DFT results

Crystal, Symmetry, System, Method, Remark, Result
pristine Si0.5Ge0.5(100) with buckled dimers in a p(2×2) arrangement, -, "Hf atom (bonded to 4 N, and to 2 Ge of the surface) of intact adsorbed Hf(NMe2)4, coverage 0.82 per nm²", r2SCAN+rVV10, one random arrangement of the alloy; a bond of the surface opens, shortest bond length Hf-N 2.04 Å; longest bond length Hf-N 2.36 Å; shortest bond length Hf-Ge (to the surface) 2.98 Å; longest bond length Hf-Ge (to the surface) 3.04 Å; height above the adsorbate-free surface's top heavy atom 1.8 Å
aluminium, "Fm-3m, #225", "interstitial-substitutional N-S pair, with S replacing Al and displaced from the ideal lattice site,, 108-site supercell, 4.54 Å apart, sharing no host neighbours, N beside 4 Al, S beside 3 Al", PBEsol on rescaled r2SCAN geometries, not checked against measurements; may include binding to the vacancy beside S; may not be converged with the k-mesh, binding energy (positive if they attract) 0.077 eV